Formula; Symmetry; Theory; Relative energy of the chalcopyrite phase [meV/atom]
ScRbSe2; R-3m, No. 166; r2SCAN meta-GGA; 146